Simulation summary

Formula & Symmetry & Method & Splitting of the top two valence bands [eV] \\
\hline
LaBTeO5 & Pbca, no. 61 & r2SCAN meta-GGA & 0.00 \\
Ho3Dy5N8 & R-3m, no. 166 & r2SCAN meta-GGA & 0.00 \\
KYTe2 & R-3m & r²SCAN+rVV10 & 0.00 \\
C20H22O4 & C2, no. 5 & r²SCAN+rVV10 & 0.15 \\
Cd2Cu2Sr3Sb4 & P-3m1, no. 164 & r²SCAN+rVV10 & 0.00 \\
ZrHo3K3Se8 & R-3m, no. 166 & r²SCAN+rVV10 & 0.00 \\
BiCuPdS3 & P212121 & r2SCAN meta-GGA & 0.00 \\
SmYO2(O2) & Cm & r2SCAN meta-GGA & 0.55 \\
VAg3S4 & Pmn2_1, no. 31 & r2SCAN meta-GGA & 0.44 \\
PbThP2O8 & P-1, no. 2 & r2SCAN meta-GGA & 0.05 \\
C18H12Br2F4N2 & P-1, no. 2 & r²SCAN+rVV10 & 0.01 \\
GaCsSe3 & P2_1/c, no. 14 & r²SCAN+rVV10 & 0.05 \\
SnKIO6 & P312, no. 149 & r2SCAN meta-GGA & 0.00 \\
HfCu2SeS2 & C2/m, no. 12 & r2SCAN meta-GGA & 0.01 \\
Rb5Te3 & I4/m, no. 87 & r²SCAN+rVV10 & 0.00 \\
ScCuSe2 & P2/m, no. 10 & r2SCAN meta-GGA & 0.01 \\
TaAgBaS4 & P2_1/m, no. 11 & r²SCAN+rVV10 & 0.00 \\
SrRb2P4O12 & I-4, no. 82 & r2SCAN meta-GGA & 0.00 \\
TlH2F3 & C2/c, no. 15 & r2SCAN meta-GGA & 0.00 \\
SrCdSbBr & R-3m & r²SCAN+rVV10 & 0.00 \\
InLaF6 & Fm-3m, no. 225 & r2SCAN meta-GGA & 0.00 \\
SnCs2IBrCl2 & I4mm, no. 107 & r²SCAN+rVV10 & 1.88 \\
NaRaYB2O6 & R-3, no. 148 & r2SCAN meta-GGA & 0.17 \\
NdCsGeI6 & P312, no. 149 & r²SCAN+rVV10 & 0.50 \\